Calculated properties

Al$_{2}$Se$_{4}$Te (space group I4/m, #87), -3% uniaxial strain along [110] | DD-RSH-CAM | theoretical E$_{gap}$ 2.3 eV